Formula	Space group	System	Functional	Remark	Maximum zone-center phonon frequency (no LO-TO splitting) [cm-1]
Au₃Br₃Cs₃KRb₂	Cm	constrained to the Cs₃KRb₂Au₃Cl₃ lattice	r2SCAN	without LO-TO splitting	119
InGaMo<sub>2</sub>O<sub>8</sub> (indium gallium molybdenum oxide)	P-3m1	-	PBEsol	without LO-TO splitting	980